DFT results

Q: What does r2SCAN+rVV10 give for SiF4 on dehydrated amorphous SiO2 with strained, exposed Si and 1.4 free OH/nm² (coverage 0.69 per nm², reacted: split into SiF3 (on O) and F (on Si), 1 Si-F bond opened) (remark: this method missed its lab check; one small patch, and a learned potential made the glass; the surface is metastable, as it has a lower form; other products may be lower)?
A: The energy of reactive adsorption from the gas phase, negative for exothermic adsorption is -3.41 eV.

Task: estimate the rev-vdW-DF2//r2SCAN+rVV10 result for adsorbed NO on Si(111):H with every surface Si site bearing one H (coverage 0.87 per nm², reacted: its N on 2 Si, inserted into a surface bond, and in the surface 1 Si-Si bond opened) (remark: not checked against measurements; other products may be lower).
Answer: energy of reactive adsorption from the gas phase, negative for exothermic adsorption -0.46 eV

Task: estimate the rev-vdW-DF2//r2SCAN+rVV10 result for SiMe3Cl adsorbed on aminated monoclinic HfO2(001), with 3.8 bridging NH2 and 3.8 bridging OH per nm² (coverage 0.95 per nm², reacted: split into SiC3H9 (on N) and Cl (on Hf), 1 Si-Cl bond opened) (remark: not checked against measurements; the surface is metastable, as it has a lower form; other products may be lower).
Answer: energy of reactive adsorption from the gas phase, negative for exothermic adsorption -0.88 eV

Q: What does rev-vdW-DF2//r2SCAN+rVV10 give for B2H6 adsorbed on amorphous Al2O3 with 7.2 OH per nm² (coverage 0.90 per nm², reacted: 1 of its B on 1 O, rearranged, and in the adsorbate 1 B-H bond opened) (remark: not checked against measurements; one small patch, and a learned potential made the glass; the surface is metastable, as it has a lower form; other products may be lower)?
A: The energy of reactive adsorption from the gas phase, negative for exothermic adsorption is -0.90 eV.